* ZnCdHg2S4 (I-42m, #121): r2SCAN theoretical density 6.11 g/cm³, energy above the convex hull of competing phases 25 meV atom⁻¹, atomization energy per atom 2.44 eV per atom